Compound & System & Method & Remark & ion-clamped dielectric constant in the a direction & b-axis optical permittivity & Optical-frequency dielectric constant for E ∥ c \\
\hline
Ruddlesden-Popper Sr4Ti3O10 with 1 La for Sr and 1 Sc for Ti in 2 formula units & lowest arrangement found, stress-free, space group P1, the ideal Ruddlesden-Popper cell's axes a ≤ b & PBEsol on r²SCAN+rVV10 geometries & this method missed its lab check; the Ruddlesden-Popper cell can't hold tilts that may lower it & 5.44 & 5.50 & 5.28 \\
NaCl-type MgO with 4 Ga on Mg sites and 2 vacant Mg sites in 16 formula units & lowest arrangement found, stress-free, space group C2/m, pseudocubic axes a ≤ b ≤ c & PBEsol on r²SCAN+rVV10 geometries & this method missed its lab check & 3.42 & 3.44 & 3.52 \\
rutile TiO$_{2}$ supercell (24 formula units) containing 1 oxygen vacancy and 2 In substituting for Ti & lowest arrangement found, stress-free, space group P1, the ideal rutile cell's axes a ≤ b & PBEsol on r²SCAN+rVV10 geometries & this method missed its lab check; the rutile cell can't hold a distortion that may lower it & 6.64 & 6.60 & 7.82 \\
perovskite SrTiO$_{3}$ with 6 Sr replaced by Nd and 6 Ti by Al in a supercell of 8 formula units & one quasi-random cell, stress-free, space group Amm2, pseudocubic axes a ≤ b ≤ c & PBEsol on r²SCAN+rVV10 geometries & this method missed its lab check & 4.93 & 4.92 & 4.92 \\